Within r2SCAN with spin–orbit coupling, monoclinic K<sub>2</sub>(HCO<sub>3</sub>)F·H<sub>2</sub>O (space group P2<sub>1</sub>/m) is found to have a spin-orbit-induced spin splitting in the valence band of 0.00 meV, a valence-band linear Rashba/Dresselhaus spin-splitting coefficient of 0.00 eV Å, a conduction-band spin splitting of 0.00 meV and a conduction-band spin-splitting constant α of 0.00 eV Å. Within r2SCAN with spin–orbit coupling, Sc3RhS6 (space group R-3) is found to have a spin-orbit-induced spin splitting in the valence band of 0.00 meV, a valence-band linear Rashba/Dresselhaus spin-splitting coefficient of 0.00 eV Å, a conduction-band spin splitting of 0.00 meV and a conduction-band spin-splitting constant α of 0.00 eV Å. Within r2SCAN with spin–orbit coupling, monoclinic Tl<sub>4</sub>O<sub>3</sub> (space group P2<sub>1</sub>/m) is found to have a spin-orbit-induced spin splitting in the valence band of 0.00 meV, a valence-band linear Rashba/Dresselhaus spin-splitting coefficient of 0.00 eV Å, a conduction-band spin splitting of 0.00 meV and a conduction-band spin-splitting constant α of 0.00 eV Å. Within r2SCAN with spin–orbit coupling, Rb2Ba2US6 (space group C2/m) is found to have a spin-orbit-induced spin splitting in the valence band of 0.00 meV, a valence-band linear Rashba/Dresselhaus spin-splitting coefficient of 0.00 eV Å, a conduction-band spin splitting of 0.00 meV and a conduction-band spin-splitting constant α of 0.00 eV Å. Within r2SCAN with spin–orbit coupling, monoclinic C<sub>12</sub>H<sub>18</sub>O<sub>4</sub> (space group Cc) is found to have a spin-orbit-induced spin splitting in the valence band of 0.00 meV and a conduction-band spin splitting of 0.00 meV. RbHSO4 (space group P21/c) was studied in r2SCAN with spin–orbit coupling, where its spin-orbit-induced spin splitting in the valence band equals 0.00 meV, its valence-band linear Rashba/Dresselhaus spin-splitting coefficient equals 0.00 eV Å, its conduction-band spin splitting equals 0.00 meV and its conduction-band spin-splitting constant α equals 0.00 eV Å. monoclinic UFr<sub>2</sub>O<sub>2</sub>S<sub>2</sub> (space group C2/m) was studied in r2SCAN with spin–orbit coupling, where its spin-orbit-induced spin splitting in the valence band equals 0.00 meV, its valence-band linear Rashba/Dresselhaus spin-splitting coefficient equals 0.00 eV Å, its conduction-band spin splitting equals 0.00 meV and its conduction-band spin-splitting constant α equals 0.00 eV Å. Within r2SCAN with spin–orbit coupling, rhombohedral PdY<sub>3</sub>Na<sub>3</sub>O<sub>8</sub> (space group R-3m) is found to have a spin-orbit-induced spin splitting in the valence band of 0.00 meV, a valence-band linear Rashba/Dresselhaus spin-splitting coefficient of 0.00 eV Å, a conduction-band spin splitting of 0.00 meV and a conduction-band spin-splitting constant α of 0.00 eV Å.